formula	symmetry	system	theory	calculated bandgap energy [eV]
orthorhombic Na2SiO3	Cmc21, No. 36	biaxially strained by +2% in the (010) plane	HSE06@PBE	5.6